Computed values

vdW-DF2 gives H2Se on the 0.25 ML fcc-O (2×2) precovered Ir(111) surface (undissociated, 0.98 molecules/nm²) a shortest bond from adsorbate Se to surface Ir of 2.61 Å.